NaV(PO4)F (Pna21)
functional: r2SCAN+U
computed bandgap energy: 1.57 eV

rhombohedral AlCuLa₂O₆ (R32)
functional: HSE06 hybrid DFT
maximum local moment m_max: 1.05 μB
net magnetization: 0.00 T